PBE+D3 run on orthorhombic Au4In3Sn intermetallic in Pmm2, -1.2% axial strain in the [001] direction finished: density of states within about 0.2 eV of the Fermi level = 0.322 states/eV per atom